DFT results

Calculations on a neutral Al monovacancy (V$_\text{Al}$) in GaAl$_3$O$_6$ [No. 2] with r2SCAN with the RPA's correction yield a RPA-corrected aluminum vacancy formation energy of 13.36 eV.